DFT results

Formula & Case & Functional & Remark & Result \\
\hline
near-interface N_O in an a-Al$_2$O$_3$/a-In$_3$GaZn$_2$O$_8$ stack & depth in a-In$_3$GaZn$_2$O$_8$ = 2.4 Å, relative to interface 1 & HSE06 & one site in one model; a metastable level; the glass itself may hold the carrier; includes a wider rearrangement of the stack; this method missed its lab check & transition level above valence band of amorphous In3GaZn2O8 (+4/+3) 1.97 eV; transition level above valence band of amorphous In3GaZn2O8 (+3/+2) 1.75 eV; transition level above valence band of amorphous In3GaZn2O8 (+2/+1) 2.10 eV; transition level above valence band of amorphous In3GaZn2O8 (+1/0) 1.53 eV \\
V_O–N complex near the a-HfO$_2$/a-In$_3$GaZn$_2$O$_8$ interface & depth in a-HfO$_2$ = 0.1 Å, relative to interface 1 & TASK & one site in one model; includes a wider rearrangement of the stack; the same calculation in HSE06 missed its lab check & transition level above valence band of amorphous In3GaZn2O8 (+5/+4) 0.71 eV; transition level above valence band of amorphous In3GaZn2O8 (+5/+1) 0.56 eV \\